First-principles data

1. α-cristobalite SiO2(101) with a single-silanol density of 4.9 nm⁻², band of the antisymmetric Si-Cl stretch of Cl bonded to Si (3 modes per cell) at the reacting site after the step O-SiMe3* + Si2Cl6 → O-Si(SiCl3)Cl2* + SiMe3Cl (earlier: SiMe3(NMe2) binds at O-H and loses NMe2 as HNMe2; SiCl3 = trichlorosilyl), 1.6 nm² cell: r²SCAN+rVV10 (remark: not checked against measurements; the product may have lower forms) out-of-plane IR intensity per cell 83 km/mol
2. amorphous InGaZnO4 with 6.9 OH per nm², band of the bend of OH bonded to two Zn (the lower in wavenumber of 2 such; one mode per cell) at the reacting site after the step O-H* + HfCl4 → O-HfCl3* + HCl, 1.2 nm² cell: rev-vdW-DF2 (remark: not checked against measurements; one small patch, and a learned potential made the glass; the product may have lower forms) out-of-plane IR intensity per cell 0.0 km/mol
3. (2×1) phase of H-covered Si(001), band of the bend of SiH bonded to B and two Si (mixed with the wag of BH2 bonded to two Si; the lower in wavenumber of 2 such; one mode per cell) at the reacting site after the step BH3(g) + H* → BH2* + H2(g) (at a surface Si atom), 2.4 nm² cell: r²SCAN+rVV10 (remark: not checked against measurements; other bonds also changed, which the equation doesn't show; the product may have lower forms) out-of-plane IR intensity per cell 0.7 km/mol